Computed values

Q: What does r²SCAN+rVV10 give for K on Zn's site in MgZnSe2 [P-4m2] (an ordered alloy)?
A: The Bader charge on K for defect charge state q = -1 is 0.77 e.

Q: What does r²SCAN+rVV10 give for K at an interstitial site in 1T-HfS2 [P-3m1, no. 164]?
A: The Bader charge on K for defect charge state q = +1 is 0.76 e.